Simulation summary

almandine (Fe$_3$Al$_2$Si$_3$O$_{12}$); PBE+U; formation energy: -2.7 eV per atom; vs experiment: formation enthalpy = -5265.5 kJ/mol (almandine, 298.15 K)
orthorhombic MoI$_2$ (Cmce); DFT-PBEsol; formation energy: -0.4 eV per atom; vs experiment: formation enthalpy = -105 kJ/mol